At the HISS level, a (0001) slab of Mg4NiCu2 intermetallic (R-3m) (7.0 Å thick layer) shows a mean density of states in a window of roughly ±0.2 eV centred on EF of 0.486 states/eV per atom.
At the HSE06 hybrid DFT level, the Te_As defect (site 2 of 2) in In7P3As4 (R3) (sublattice concentration 1/8) shows a computed largest Eg near the Fermi energy of 0.620 eV and a computed gap between the highest occupied and lowest unoccupied levels of 0.000 eV.
At the HSE06 hybrid DFT level, the (100) surface of InGa2P3 (C2) (11.8 Å film) shows a mean nearest-neighbour (NN) spacing of 2.379 Å, a film thickness (nucleus to nucleus) of 10.27 Å and a closest atom–atom distance of 2.310 Å.
According to DFT-LDA, the P_N defect (site 3 of 4) in ordered Y3Sc0.5In0.5N4 (P2/m) (sublattice concentration 1/16) (remark: doubtful: it includes the strain energy of another functional's geometry) has a substitutional energy of 2.5 eV.
According to BEEF-vdW, the barium hafnium selenide Ba2HfSe4 (I4/mmm) has a CBM effective mass of 0.24 mₑ.
According to DFT-LDA, the Pb_Bi^{0} defect in PbBi2Po4 (R-3m) (relative to the pure elements, supercell of 28 atoms) has an energy of formation of 0.0 eV.
At the r2SCAN+D3(BJ) level, Al2Sn2Si2O11 (P-1) shows a crystal density of 3.669 g/cm3, a mean nearest-neighbour (NN) spacing of 1.700 Å, a cell length a of 5.310 Å, a b lattice parameter of 5.415 Å, a lattice constant c of 9.424 Å and a mean bond length at the Si site for 4-fold coordination of 1.631 Å.
At the r2SCAN+D3(BJ) level, a (010) slab of sodium bismuth oxide Na3BiO4 (P2/c) (13.4 Å thick layer) (remark: doubtful: it includes the strain energy of another functional's geometry) shows an E_surf of 0.9 J m-2.
According to DFT (PBEsol), the Sb_Ge defect in ordered Mg2IrGe0.5Si0.5 (P-6m2) (sublattice concentration 1/4) has a mean density of states in a window of roughly ±0.4 eV centred on EF of 0.236 states/eV per atom.
According to DFT (PBEsol), a (110) slab of Heusler Zr2TiAl (9.5 Å thick layer) has an E_surf of 1.7 J m-2.
At the DFT (PBEsol) level, the Zr_Sr defect in cubic perovskite strontium titanium trioxide (sublattice concentration 1/8) (remark: doubtful: the moment doesn't fit the electron count, so bands are partly filled on this k-mesh) shows a total magnetization of the cell of 0.667 μB and a largest on-site spin moment of 0.281 μB.
At the HSEsol level, a 2D sheet of matlockite-type PbFI (2-layer stack) shows a computed E_gap of 2.8 eV.
According to HISS, the (010) surface of SrI2 (Pbca) (15.2 Å film) has a computed smallest direct gap of 4.970 eV.
According to GAM, a (110) slab of magnesium cadmium telluride MgCd2Te3 (Cmc21) (9.0 Å thick layer) has a computed smallest direct gap of 1.927 eV.
At the r2SCAN meta-GGA level, a slab model of the (0001) surface of V2Ru intermetallic (~13 Å slab cut parallel to {111} of the cubic parent structure, with Cr occupying the outermost V sites) shows a mean density of states in a window of roughly ±0.2 eV centred on EF of 0.778 states/eV per atom.
According to HSE06 hybrid DFT, Lu3In3Te2Se4 (P1) has a heat of formation of -1.3 eV atom⁻¹.
At the rVV10 level, a 2D sheet of silicon monotelluride (Cmc21) (2-layer stack) shows an energy of cleavage of 0.4 J m-2.
According to HSE06+D3(BJ), the V_Se^{0} defect (site 1 of 3) in palladium niobium selenide PdNb2Se6 (C2/m) (relative to the pure elements, supercell of 45 atoms) (remark: doubtful: it includes the strain energy of another functional's geometry) has an energy of formation of 3.1 eV.
According to HSE12s, a (010) slab of calcium iridium oxide CaIrO4 (P21/c) (5.1 Å thick layer) (remark: doubtful: it includes the strain energy of another functional's geometry) has an E_surf of 0.7 J m-2.
According to HSE06 hybrid DFT, a (110) slab of Au2Ag7Ga2 intermetallic (C2/m) (9.3 Å thick layer) has a mean density of states in a window of roughly ±0.2 eV centred on EF of 0.282 states/eV per atom.
According to MS0, BaAu2SnS4 (I222) (remark: doubtful: it includes the strain energy of another functional's geometry) has a heat of formation of -0.8 eV atom⁻¹.
According to r2SCAN meta-GGA, a (110) slab of Pt5Au intermetallic (P4/mmm) (3.9 Å thick layer) has an electron work function of 5.7 eV.
According to DFT-LDA, Ca6SnSiNF (F-43m) has a modulus of rigidity (Hill average) of 47.24 GPa, a VRH Young's modulus of 111.6 GPa, a largest normal-mode wavenumber at the simulation cell's Brillouin-zone center of 464.2 1/cm, a Poisson's ratio (Voigt–Reuss–Hill average) of 0.181, a longitudinal sound speed in the polycrystalline material of 6.037 km/s and a transverse elastic wave velocity in the polycrystal of 3.767 km/s.
According to N12, the P_As defect in La4SnAsS2 (P2/m) (sublattice concentration 1/4) has a mean density of states in a window of roughly ±0.4 eV centred on EF of 0.512 states/eV per atom.
At the TM level, LT-TiPtGe shows a computed largest Eg near the Fermi energy of 0.983 eV and a computed gap between the highest occupied and lowest unoccupied levels of 0.983 eV.
At the HISS level, Pt16Au2Ag9 intermetallic (Imm2) (two dopants in close proximity) shows a mean density of states in a window of roughly ±0.4 eV centred on EF of 0.492 states/eV per atom.
According to HISS, a neutral Si vacancy in PdNi2Si2 (P4/mbm) (30-atom cell) has a mean density of states in a window of roughly ±0.4 eV centred on EF of 0.198 states/eV per atom.
According to DFT (PBEsol), the titanium palladium germanide TiPdGe (P63mc) has a mean density of states in a window of roughly ±0.2 eV centred on EF of 0.402 states/eV per atom.
According to DFT-LDA, the (11-20) surface of CaAg2Se2 (P-3m1) (6.4 Å film) has a CBM depth below vacuum of 4.2 eV.
According to r2SCAN meta-GGA, the Br_S defect in magnesium silver titanium sulfide MgAg2TiS4 (I-4) (sublattice concentration 1/16) has a total magnetization of the cell of 1 μB and a largest on-site spin moment of 0.781 μB.
At the r2SCAN meta-GGA level, the As_Sn defect in iron tin carbide Fe3SnC (Pm-3m) (sublattice concentration 1/8) shows a mean density of states in a window of roughly ±0.4 eV centred on EF of 0.816 states/eV per atom.
At the SevenNet-l3i5 (machine-learned potential) level, a (110) slab of Ba3MgAg2 intermetallic (P4/mmm) (5.7 Å thick layer) shows an E_surf of 0.2 J m-2.